Calculated properties

Task: estimate the MGGAC result for SnPtS4 (Imma).
Answer: calculated band gap 1.35 eV

Q: What does HSE03+SOC give for BaZnGa2Al (No. 119) (+2% uniaxial deformation along [001], cell otherwise fixed)?
A: The calculated band gap is 0.00 eV.